Ag (Fm-3m) | DFT (r2SCAN) (remark: not checked against measurements) | electron-phonon coupling constant λ 0.140 | transport electron-phonon coupling constant λ_tr 0.131 | logarithmic average phonon energy ω_log 12.1 meV [experiment: electron–phonon coupling constant 0.11 (tunnelling)]
aluminum antimonide (F-43m, #216), 1/2[1-10](111) slip, shuffle-set slip, 2×10²⁰ valence-band holes per cubic centimeter | HSE06 on r2SCAN geometries (remark: not checked against measurements) | unstable stacking fault energy (also relaxed sideways) 930 mJ/m²
gas-phase reaction Si(CH3)3(NHSi(CH3)3) + SiF(OH)(OSiH3)2 → Si(CH3)3(OSiF(OSiH3)2) + Si(CH3)3(NH2), second reactant: a molecular model of a silanol beside a fluoride; surface modeled: silica | r2SCAN-D4//ωB97X-D3(BJ) (remark: not checked against measurements) | reaction enthalpy at 298 K -61.6 kJ/mol
Rh(cyclo[CCHCHCHCH])(CO)2 adsorbed on Si-terminated MnP-type RhSi(011) (axes b < a < c) | r2SCAN+rVV10//rev-vdW-DF2 (remark: the same calculation in rev-vdW-DF2 missed its lab check) | formation energy (against Rh(s), CH4(g), H2O(g) and H2(g)) 9.13 eV
monoclinic hafnia (P21/c, #14), N_i defect, total spin moment of 0 μB in the -1 charge state and 1 μB in the -2 charge state | DD-r2SCAN (remark: a lower electronic state was found; one charge is never the lowest (negative U); one vibration describes it poorly; the host also self-traps holes; such barriers missed their lab check, and real ones can be far lower) | classical capture barrier from the configuration-coordinate curves (hole capture at charge -2) 0.83 eV
platinum (Fm-3m, #225), Cu solute atom at the (111) surface, copper adatom in a threefold fcc hollow of the terrace, coverage of one atom per 8.3 Å of step, on unreconstructed vicinal (332) with terraces of width 12.8 Å and close-packed B steps exposing triangular microfacets | DFT (PBEsol) | height above the unrelaxed terrace 1.86 Å | shortest Cu-Pt distance 2.47 Å
α-quartz SiO2 (P3221), Hf on Si's site next to a vacancy of O, charge +1, spin 1/2, about C1 symmetry, nucleus: O with 1 Si at 1.63 Å and 1 Hf at 1.88 Å, 4.57 Å from the atom with the most spin | DD-PBE0 on HSE06 geometries (remark: this charge is never the stable one) | isotropic ¹⁷O hyperfine coupling a -4.00 MHz | axial ¹⁷O hyperfine coupling b (A∥ = a + 2b) -2.22 MHz | quadrupole coupling eQVzz/h of ¹⁷O -3.00 MHz | net spin on the atom (in its Voronoi cell) 0.013 electrons
single gas-phase pair of neutral Ne and Xe atoms, most stable electronic state found, E = 0 for the dissociated atoms | scalar-relativistic PBE0 (remark: the same calculation in r2SCAN missed its lab check on noble gases' repulsion below 80 eV) | interaction energy (0.2 Å apart) 9622.8 eV | interaction energy (0.25 Å apart) 5931.8 eV | interaction energy (0.3 Å apart) 3938.2 eV | interaction energy (0.35 Å apart) 2750.8 eV | interaction energy (0.4 Å apart) 1962.0 eV | interaction energy (0.45 Å apart) 1419.8 eV
amorphous GeO2, reaction Ge-O + H2O → Ge-OH + H-O of one molecule with one Ge-O bond, at one 1.77 Å bond picked for a low transition state and for a low product, with the attacked Ge bonded to 4 O, and the leaving O to 2 Ge at an angle of 114° to the bond | rev-vdW-DF2 on r2SCAN+rVV10 geometries (remark: barely checked against measurements; a learned potential made the glass; probably about 0.2 eV too low, to judge by coupled cluster on molecules) | transition-state energy (relative to the free gas and the empty glass) -0.04 eV | activation barrier (from the molecule's lowest state beside the bond) 0.47 eV
AlMo3 (Pm-3n, #223), F_i defect, at 1 bar F2, assuming no compound formation | DFT (r2SCAN) (remark: not checked against measurements) | log10 of the solubility in F atoms per host atom (100 °C) -19.0 | log10 of the solubility in F atoms per host atom (400 °C) -12.3 | log10 of the solubility in F atoms per host atom (800 °C) -9.2
solid Mo(C4H7)(C5H5)(CO)2 (C4H7 has SMILES C=C([CH2-])C), molecular crystal, P21/c symmetry, primitive-cell Z = 4, hypothetical structure with the Cr analogue as template | PBE0-D4//rev-vdW-DF2 (remark: the same calculation in rev-vdW-DF2 missed its lab check on differences between like compounds) | static sublimation energy (no vibrations) 91.8 kJ/mol | sublimation enthalpy at 298 K (estimated as the static energy minus 2RT) 86.8 kJ/mol | D4 dispersion part of the static sublimation energy 86.3 kJ/mol
SiHF* dissociation into SiH* and F* on the Si-terminated C49-TiSi2(021) surface (a < c < b) | r2SCAN+rVV10//rev-vdW-DF2 (remark: the same calculation in rev-vdW-DF2 missed its lab check) | activation barrier from the adsorbed reactant 0.72 eV
amorphous InGaZnO4 surface with OH at an areal density of 6.9 nm⁻², surface O atom (bonded to Ga, and to Si of the adsorbate; 0.4 Å below the adsorbate-free surface's top heavy atom; one of 2 alike) beside the adsorbed product of the step O-H* + O-Si(SiCl3)Cl2* → (O)2Si(SiCl3)Cl* + HCl (earlier: Si2Cl6 binds at O-H and loses Cl as HCl; SiCl3 = trichlorosilyl), θ = 0.86 nm⁻² | r2SCAN+rVV10 (remark: one small patch, and a learned potential made the glass; the surface is metastable, as it has a lower form; the product may have lower forms) | bond length O-Ga 1.84 Å | bond length O-Si (to the adsorbate) 1.60 Å
step from cyclo[CCCH2CH2CCHCH2CH]* and O* (initial state) to cyclo[CCCH2CHCCHCH2CH]* and OH* (final state) on the Ir(111) facet | harmonic transition-state theory on optB88-vdW//rev-vdW-DF2 (remark: the same calculation in rev-vdW-DF2 missed its lab check on barriers; the barrier may be too low, as DFT didn't follow the whole path) | log10 of the forward rate constant in s⁻¹ (200 °C, per site at unit coverages) -1.8 | log10 of the forward rate constant in s⁻¹ (300 °C, per site at unit coverages) 0.8 | log10 of the forward rate constant in s⁻¹ (400 °C, per site at unit coverages) 2.7 | log10 of the backward rate constant in s⁻¹ (300 °C, per site at unit coverages) 3.8
diamond (carbon), (V_C + V_C) complex, most stable configuration of each charge state | hybrid DFT (HSE06) (remark: the spin is unsure) | transition level above the valence band top at a hydrostatic volume change of -1.5% (0/-1) 2.337 eV | transition level above the valence band top at a hydrostatic volume change of +1.5% (0/-1) 2.348 eV | transition level above the valence band top at +2% biaxial strain in the (001) plane in the most favourable orientation (0/-1) 2.227 eV | transition level above the valence band top at -1% strain under uniaxial stress along [110] in the most favourable orientation (0/-1) 2.361 eV | transition level above the valence band top at +1% strain under uniaxial stress along [110] in the most favourable orientation (0/-1) 2.333 eV
hydrogenated amorphous silicon carbonitride (SiCN:H) with 21% H (modelled as Si46N32C26H28), reaction Si-C + HF → Si-F + H-C of one molecule with one Si-C bond, lowest found in a search over such bonds | PBE0-D3(BJ) on r2SCAN+rVV10 geometries (remark: the same calculation in r2SCAN+rVV10 missed its lab check on reaction energies; the glass is a bond-switching model; this glass's gap and easiest reactions may be those of defects) | reaction energy (from the free gas and the empty glass, negative if favourable) -2.17 eV
aqueous cleavage of the Si-O bond of SiF2-O in the ring SiF2O(SiH2O) (a cluster model of strained SiO2) by water, alt. to lowest path found, associative mechanism, pure H₂O, 3 additional explicit H₂O | ωB97M-V/SMD//B3LYP-D4 (remark: this method missed its lab check; rough, as a constrained structure stands in for a saddle) | Gibbs energy barrier at 25 °C (largest rise from the reactants or any minimum reached first) 27.2 kJ/mol
bare NiSi (010) substrate (Pnma axes, b < a, c), surface Si atom (bonded to 4 Ni and Si, and to Cl and Mo of the adsorbate; 0.2 Å above the adsorbate-free surface's top heavy atom) beside intact adsorbed MoOCl4, θ = 0.89 nm⁻² | r2SCAN on r2SCAN+rVV10 geometries (remark: the thin slab distorts; the surface is metastable, as it has a lower form; at best metastable, as a reacted form is lower) | Bader charge of Si (ground state) 0.56 e | Bader charge of Si (with the core hole, counting its charge) -0.16 e
gaseous ReO(OH)⁺, quartet, cation of: hydroxooxorhenium | ωB97X-D3(BJ) | zero-point energy 0.446 eV
Y-substituted wurtzite AlN (25% of all cation sites) with substitution limited to every second c-plane cation layer, unstrained Al36Y12N48 supercell | r2SCAN+rVV10 | longitudinal sound speed along c at open circuit 8.78 km/s
zinc-blende AlAs (F-43m) | DFT (r2SCAN) | highest phonon frequency 11.9 THz | direction-averaged slow transverse sound speed 3.29 km/s | direction-averaged fast transverse sound speed 3.81 km/s | direction-averaged longitudinal sound speed 6.11 km/s
aluminum (Fm-3m, #225), freestanding (111) thin film (t = 2.99 nm), 13-layer slab | RPBE on rescaled r2SCAN geometries | density of states at the Fermi level 0.379 states/(eV atom)
boron arsenide (F-43m, #216), 90° Shockley partial dislocation, Burgers vector 1/6⟨112⟩, line along ⟨110⟩, glide plane (111), core structure: glide set, with the single-period reconstruction, dipole array with cores 16 Å apart | DFT (r2SCAN) (remark: not checked against measurements; the cell has little or no gap, so it may not be converged) | shortest B-As bond (at the B core) 2.00 Å | longest B-As bond (at the B core) 2.20 Å | B-B bond length (at the B core) 1.80 Å
bare a-Al2O3, surface O atom (bonded to 2 Al; 1.2 Å below the surface's top heavy atom; one of 4 alike) | r2SCAN+rVV10 (remark: one small patch, and a learned potential made the glass) | shortest bond length O-Al 1.69 Å | longest bond length O-Al 1.70 Å
gas-phase negative ion formation via e⁻ + WOBr → WBr + O⁻ | B2GP-PLYP-D3(BJ)//ωB97X-D3(BJ) (remark: not checked against measurements) | thermochemical threshold energy at 0 K 6.38 eV
H-covered Ge(111), reaction SiCl4(g) + H* → SiCl3* + HCl(g) (exchange with a surface group; the two bonds swap partners) at a surface Ge atom, 1.25 nm² cell | transition-state theory on HSE06-D3(BJ)//r2SCAN+rVV10 with a ωB97M-V cluster correction (remark: not checked against measurements) | log10 of the rate of crossing the barrier in s⁻¹ (from the gas at 1 Torr, per free site, 300 °C) -17.0 | log10 of the rate of crossing the barrier in s⁻¹ (from the gas at 1 Torr, per free site, 400 °C) -14.1 | log10 of the rate of crossing the barrier in s⁻¹ (from the gas at 1 Torr, per free site, 500 °C) -11.9 | log10 of the rate constant of crossing the barrier in s⁻¹ (from the adsorbed state, 300 °C) -8.9 | log10 of the rate constant of crossing the barrier in s⁻¹ (from the adsorbed state, 400 °C) -5.6 | log10 of the rate constant of crossing the barrier in s⁻¹ (from the adsorbed state, 500 °C) -3.2
extra Ba atom in amorphous fluorosilicate glass (SiOF) with 7% F, most stable site in each amorphous cell, cell-averaged | DFT (r2SCAN) (remark: not checked against measurements; the glass is a bond-switching model) | transition level above valence band (+2/0) 4.21 eV
an extra Ag atom in amorphous Ti37Al27C36, relaxed from the largest voids, mean over sites | RPBE on r2SCAN geometries (remark: not checked against measurements; a learned potential made the glass; the glass settled further at some sites) | solution energy (against bulk Ag) 0.81 eV
amorphous InZnO_x (In/Zn = 1/5), O atom (of those within 4 Å) whose 1s level changes most at an O vacancy (charge +2) | r2SCAN ΔSCF (remark: not checked against measurements; a learned potential made the glass; without the cell's charged background, about 0.2 eV higher per unit of positive charge; some sites include a lasting rearrangement of the glass) | core-level O 1s binding-energy shift (relative to its element's mean in the defect-free film, mean over 8 sites) 0.09 eV | core-level O 1s binding-energy shift (relative to its element's mean in the defect-free film, lowest of 8 sites) -0.67 eV | core-level O 1s binding-energy shift (relative to its element's mean in the defect-free film, highest of 8 sites) 0.69 eV | core-level O 1s binding-energy shift (relative to its element's mean in the defect-free film, mean over the 3 sites where it's bonded to 1 In and 3 Zn) 0.24 eV | core-level O 1s binding-energy shift (relative to its element's mean in the defect-free film, mean over the 4 sites where it's bonded to 4 Zn) 0.18 eV
the Σ5 (110)/(7-10)[001] asymmetric tilt grain boundary in fcc Rh | DFT (r2SCAN) | shortest Rh-Rh distance 2.40 Å
zinc-blende GaSb (F-43m), interstitial H next to interstitial H, in its lowest form at each charge | DFT (r2SCAN) (remark: not checked against measurements) | relaxation volume (charge 0) 7.1 Å³ | slope of the formation energy with tensile biaxial strain in the (001) plane (charge 0) -27 meV/% | slope of the formation energy with tensile strain under uniaxial stress along [110] (charge 0) -13 meV/%
Ba- and W-codoped o-ZrO2 (Pca2₁), Ba at 6.25% and W at 6.25% of the cation sublattice, 0 GPa, Zr28Ba2W2O64 quasirandom supercell, single configuration, single domain, 1-axis on the long axis, 3-axis on the polarization vector as defined from cubic fluorite | DFT (r2SCAN) (remark: not checked against measurements; the polar phase is strongly distorted) | elastic constant C44 47 GPa | elastic constant C55 39 GPa | elastic constant C66 69 GPa